Computed values

r²SCAN+rVV10 run on Ru(0001) with 1 ML of H in fcc sites, surface Ru atom (bonded to 2 H and 9 Ru; level with the adsorbate-free surface's top heavy atom; one of 3 alike) beside reacted Ti(NMe2)4 (turned into C8H25N4Ti (with H from the slab, with no bond to the surface)), surface concentration Γ = 0.99 nm⁻² (remark: other products may be lower) finished: shortest bond length Ru-H = 1.87 Å, longest bond length Ru-H = 1.88 Å, shortest bond length Ru-Ru = 2.59 Å, longest bond length Ru-Ru = 2.72 Å